Formula; Space group; Case; Functional; Remark; Result
TiCO3; #147; -; r2SCAN+U+rVV10; -; magnetic moment per atom 0.00 μB per atom
Mn2ZnAs2; #137; -; r2SCAN meta-GGA; -; bulk modulus 61 GPa
Cr5O12; R-3c; -; HSE06 hybrid DFT; -; "calculated E_g^dir 3.22 eV; crystal density 2.94 g cm⁻³; energy relative to competing phases 67 meV/atom"
CuTaF8; P21/c; -; r2SCAN+rVV10; -; calculated energy band gap 1.87 eV
Pd2HfO6; #162; -; r2SCAN meta-GGA; -; volume per atom 11.2 Å³ per atom
CoAlO3; #148; -; HSE06 hybrid DFT; -; calculated energy band gap 4.49 eV
MgSnAsP; #24; -; r2SCAN+rVV10; -; volume per atom 26.0 Å³ per atom
AlTa3N6; #146; -; r2SCAN meta-GGA; -; heat of formation -1.18 eV per atom
BiRhO3; Cmcm; -; SCAN; -; crystal density 9.84 g cm⁻³
BaNiInO4; #159; -; r2SCAN+U; the magnetic order is undecided; magnetic moment per atom 0.14 μB per atom
TeSe2; P-3m1; orbitals: Se Te; r2SCAN+D4; -; "Se p-orbital character of the CBM in the freestanding monolayer 31 %; Te s-orbital character of the CBM in the freestanding monolayer 0.00 %; Te p-orbital character of the CBM in the freestanding monolayer 55 %"
HfVCrC; #129; -; r2SCAN meta-GGA; -; heat of formation -0.42 eV per atom